DFT results

* TiCrAs (space group P-62m), compare: mixture: PBEsol Eg (PBEsol) 0.00 eV
* NbAu (space group Cmme), compare: elements: PBEsol Eg (PBEsol) 0.00 eV